DFT results

PET-OMat-S (machine-learned potential) run on MoSSe, atomically thin sheet, in-plane εxx = εyy = -3% finished: lowest optical phonon at the zone centre (negative if imaginary) = 137.1 cm⁻¹
PBE run on NaYSe2 (R-3m) finished: lowest optical phonon at the zone centre (negative if imaginary) = 111.6 cm⁻¹
LDA run on h-MgO (P63/mmc), at 16 GPa finished: lowest optical phonon at the zone centre (negative if imaginary) = 304.1 cm⁻¹
spline MEAM (force field) run on R8 silicon (remark: doubtful: this method may have relaxed the cell to another structure than the given one) finished: lowest optical phonon at the zone centre (negative if imaginary) = 281.9 cm⁻¹